DFT results

[DFT-PBEsol] HfN2O2W [C2/m, no. 12] (remark: doubtful: the differences between the cells may be largely numerical noise or rounding): effective mass of electrons = 0.66 m_e